First-principles data

* low-density a-InGaZnO4 model with ρ = 4.75 g·cm⁻³, O atom (bonded to 1 In and 2 Ga at 1.84 to 2.09 Å), defect-free, quenched sample 7: LAK on r2SCAN geometries (remark: such values missed their lab check; a learned potential made the glass) ¹⁷O C_Q 4.02 MHz